Computed values

Crystal  Case  Method  Remark  Result
the reaction NH3* + Cl* → NH2* + HCl* on Si-terminated tetragonal MoSi2(112)  -  optB88-vdW//rev-vdW-DF2  not checked against measurements  reaction energy (each species adsorbed separately) 1.12 eV
bond-switching model of amorphous SiO$_{2}$ at normal density  reaction Si-O + NH3 → Si-NH2 + H-O of one molecule with one Si-O bond, at one 1.64 Å bond picked for a low product, with the attacked Si bonded to 4 O, and the leaving O to 2 Si at an angle of 143° to the bond  r2SCAN on r2SCAN+rVV10 geometries  the same calculation in r2SCAN+rVV10 missed its lab check on reaction energies; the glass is a bond-switching model  reaction energy (from the free gas and the empty glass, negative if favourable) -0.22 eV
Ir–ring bond cleavage in Ir(cyclo[CCHCHCHCH])(C$_{2}$H$_{4}$)$_{2}$* yielding Ir(C$_{2}$H$_{4}$)$_{2}$* and cyclo[CCHCHCHCH]* on an Al/Ir-terminated IrAl(110) slab  -  rev-vdW-DF2  this method puts whole depositions too far uphill  reaction energy (each species adsorbed separately) 0.42 eV
Si(110), with one H on each top Si atom  reaction Si-H* + SnCl4 → Si-Cl* + SnHCl3, 1.25 nm² cell  optB88-vdW//r2SCAN+rVV10  not checked against measurements  reaction energy (from the separated reactants to the adsorbed products) -0.59 eV; reaction energy (from the separated reactants to the separated products) -0.23 eV; desorption energy of the gaseous product 0.37 eV
the reaction Ni(EtCp)* → Ni* + (EtCp)* on Al/Ni-terminated NiAl(110)  -  rev-vdW-DF2  this method puts whole depositions too far uphill  reaction energy (each species adsorbed separately) 1.46 eV
CHCC(C)CC* dissociation into CCCC* and CHC* on Ru(10-11)  -  r2SCAN+rVV10//rev-vdW-DF2  not checked against measurements  reaction energy (each species adsorbed separately) -0.46 eV
non-crystalline Si$_{2}$N$_{2}$O  reaction Si-N + H2 → Si-H + H-N of one molecule with one Si-N bond, at one 1.77 Å bond picked for a low transition state, with the attacked Si bonded to 4 N, and the leaving N to 3 Si at angles of 120° and 132° to the bond  r2SCAN+rVV10  this method missed its lab check on reaction energies; a learned potential made the glass  reaction energy (from the free gas and the empty glass, negative if favourable) 0.38 eV
elementary step C$_{2}$H$_{5}$* + * → CH$_{3}$* + CH$_{2}$* on Si-terminated Mo$_{3}$Si(110)  -  optB88-vdW//rev-vdW-DF2  not checked against measurements  reaction energy (each species adsorbed separately) 0.30 eV
Si$_{27}$C$_{18}$O$_{45}$H$_{54}$ supercell representing low-k OSG (SiCOH) with 2 terminal methyls per 3 Si  reaction Si-CH3 + CH3OH → Si-OCH3 + CH4 of one molecule with one Si-CH3 bond, at one 1.83 Å bond picked as typical, with the attacked Si bonded to 3 O and 1 C, and the leaving C to 3 H and 1 Si at angles of 109°, 111° and 112° to the bond  r2SCAN on r2SCAN+rVV10 geometries  the same calculation in r2SCAN+rVV10 missed its lab check on reaction energies; the glass is a bond-switching model  reaction energy (from the free gas and the empty glass, with the by-product removed to the gas, negative if favourable) -1.21 eV
HfO$_{2}$ (amorphous, 6.7 surface F per nm²)  reaction F* + RuO4 → RuO4F* (bound by one of its O in the place of that F), 1.19 nm² cell  HSE06-D3(BJ)//r2SCAN+rVV10  not checked against measurements; one patch of a glass that a learned potential made; the slab has a lower form  reaction energy (from the separated reactants to the adsorbed products) 0.48 eV
the reaction Al(N(CH3)2)2F* → Al(N(CH3)2)2* + F* on Al-terminated Al3Ta(110)  -  rev-vdW-DF2  this method puts whole depositions too far uphill  reaction energy (each species adsorbed separately) 0.77 eV
tetragonal SrTiO$_{3}$(001) (clean, TiO$_{2}$-terminated)  etch step HCl(g) → Cl (on 1 Ti) + H (on 1 O) (HCl splitting its H-Cl bond, starting over Ti and O), 1.21 nm² cell  HSE06-D3(BJ)//r2SCAN+rVV10  not checked against measurements  reaction energy (from the separated reactants to the product) -1.97 eV
CHCHCHCH(CH)O(a) → CHCHCHCH(C)O(a) + H(a) on the Mo(111) facet  -  rev-vdW-DF2  not checked against measurements  reaction energy (each species adsorbed separately) -0.66 eV
reaction Ir(EtCp)* → Ir(cyclo[C(CHCH3)CHCHCHCH])* + H* on Si-terminated IrSi(011) (axes b < a < c)  -  rev-vdW-DF2  this method puts whole depositions too far uphill  reaction energy (each species adsorbed separately) -0.31 eV
surface reaction cyclo[CCH$_{2}$CH$_{2}$CHCCHCH$_{2}$CH](ads) → cyclo[CCCH$_{2}$CH$_{2}$CCHCH$_{2}$CH](ads) + H(ads) on Ir(111)  -  optB88-vdW//rev-vdW-DF2  not checked against measurements  reaction energy (each species adsorbed separately) -0.24 eV
the reaction RhI2* → RhI* + I* on Si-terminated MnP-type RhSi(011) (axes b < a < c)  -  RPBE//rev-vdW-DF2  this method puts whole depositions too far uphill  reaction energy (each species adsorbed separately) 0.26 eV
NH$_{2}$/NH-terminated amorphous Si$_{3}$N$_{4}$ (4.3 NH$_{2}$/nm², 4.3 NH/nm²)  reaction C6H4N3* + H* → benzotriazole at a full inhibitor layer of benzotriazole (bound by benzotriazole + NH2* → C6H4N3* + NH3; 3.4 per nm²), 1.16 nm² cell  rev-vdW-DF2//r2SCAN+rVV10  r2SCAN+rVV10 missed its lab check on layers' densities and losses; its edge-sharing tetrahedra may be unusually reactive; one patch of a glass that a learned potential made; the slab has a lower form  reaction energy (to the adsorbed products) 3.06 eV; reaction energy (to the separated products) 3.48 eV; desorption energy of the gaseous product 0.42 eV
reaction cyclo[C(CH2CH3)(SiCl)CHCHCHCH]* → (EtCp)* + SiCl* on Ni/Si-terminated NiSi(010) (axes b < a < c)  -  r2SCAN+rVV10//rev-vdW-DF2  not checked against measurements  reaction energy (each species adsorbed separately) -0.54 eV
bond-breaking step that turns adsorbed AlCl₃I into adsorbed AlCl₃ plus iodine adatom on Al/Sc-terminated Al₃Sc(111)  -  rev-vdW-DF2  this method puts whole depositions too far uphill  reaction energy (each species adsorbed separately) -0.68 eV
monoclinic ZrO$_{2}$(-111), hydroxylated (4.5 bridging OH per nm²)  reaction O-H* + Hf(NMe2)4 → O-Hf(NMe2)3* + HNMe2 (Hf(NMe2)4 = tetrakis(dimethylamido)hafnium) at a full inhibitor layer of butanal (bound by butanal + H* → C4H9O*; 3.0 per nm²), 1.33 nm² cell  optB88-vdW//r2SCAN+rVV10  not checked against measurements  reaction energy (from the separated reactants to the adsorbed products) -1.24 eV
surface-fluorinated β-Ga$_{2}$O$_{3}$(010), 11.6 F nm⁻²  ligand transfer F* + GaCl3 → Cl* + GaFCl2, which hands Cl to a top Ga atom (originally bonded to 3 F and 2 O), 1.37 nm² cell  HSE06-D3(BJ)//r2SCAN+rVV10  not checked against measurements; the ligand ends on another atom; the surface is metastable, as it has a lower form  reaction energy (from the separated reactants to the separated products) -0.02 eV; desorption energy of the gaseous product 1.44 eV
amorphous Al$_{2}$O$_{3}$ with 7.2×10¹⁴ OH/cm²  reaction O-H* + Hf(MeCp)2Me(OMe) → O-Hf(MeCp)2Me* + MeOH (Hf(MeCp)2Me(OMe) = methoxo(methyl)bis(methylcyclopentadienyl)hafnium), 2.22 nm² cell  HSE06-D3(BJ)//r2SCAN+rVV10  not checked against measurements; one patch of a glass that a learned potential made; the slab has a lower form  reaction energy (from the separated reactants to the adsorbed products) -1.57 eV; reaction energy (from the separated reactants to the separated products) -1.02 eV; desorption energy of the gaseous product 0.55 eV
elementary step Al(CH$_{3}$)Cl* → AlCl* + CH$_{3}$* on θ-CuAl$_{2}$(001) with Al termination  -  optB88-vdW//rev-vdW-DF2  this method puts whole depositions too far uphill  reaction energy (each species adsorbed separately) 0.40 eV
SiCl* dissociation to Cl* + Si* over Si-terminated NbSi$_{2}$(10-12)  -  RPBE//rev-vdW-DF2  not checked against measurements  reaction energy (each species adsorbed separately) 0.00 eV
B/P co-doped amorphous silica (3 B and 2 P per 14 Si, Si$_{28}$B$_{6}$P$_{4}$O$_{75}$ supercell)  reaction P-O + NH3 → P-NH2 + H-O of one molecule with one P-O bond, at one 1.58 Å bond picked for a low transition state and for a low product, with the attacked P bonded to 4 O, and the leaving O to 1 P and 1 Si at an angle of 122° to the bond  rev-vdW-DF2 on r2SCAN+rVV10 geometries  the same calculation in r2SCAN+rVV10 missed its lab check on reaction energies; the glass is a bond-switching model; other bonds change too  reaction energy (from the free gas and the empty glass, negative if favourable) -0.57 eV
the reaction CH3C(CH3)NCCH3* → CH3C(CH2)NCCH3* + H* on Si-terminated CoSi2(111)  -  RPBE//rev-vdW-DF2  not checked against measurements  reaction energy (each species adsorbed separately) 0.05 eV
RhH(CO)(a) → Rh(CO)(a) + H(a) on the Rh(111) facet  -  optB88-vdW//rev-vdW-DF2  this method puts whole depositions too far uphill  reaction energy (each species adsorbed separately) -0.02 eV
clean copper (100) surface  reaction BuSH → SH* + C4H9* (BuSH = butanethiol), 1.01 nm² cell  r2SCAN+rVV10  not checked against measurements  reaction energy (from the separated reactants to the adsorbed products, with the surface annealed) -1.84 eV
CH$_{3}$CHC_ads → CH$_{2}$CHC_ads + H_ads on aluminum-terminated Al$_{3}$Ti(110)  -  RPBE//rev-vdW-DF2  not checked against measurements  reaction energy (each species adsorbed separately) 0.47 eV
clean (100) surface of TiN  reaction [C6H5S]* + Ru(EtCp)2 → EtCp* + [C6H5S]Ru(EtCp) (Ru(EtCp)2 = bis(ethylcyclopentadienyl)ruthenium) at a full inhibitor layer of benzenethiol (bound by PhSH → C6H5S* + ½ H2; 2.8 per nm²), 1.78 nm² cell  optB88-vdW//r2SCAN+rVV10  not checked against measurements  reaction energy (from the separated reactants to the separated products) 2.57 eV
the reaction NHNH* → NHN* + H* on W(110)  -  rev-vdW-DF2  not checked against measurements  reaction energy (each species adsorbed separately) -0.49 eV
the reaction Co(CO)2(NO)* → Co(CO)2* + NO* on Co/Si-terminated CoSi(100)  -  rev-vdW-DF2  this method puts whole depositions too far uphill  reaction energy (each species adsorbed separately) -0.02 eV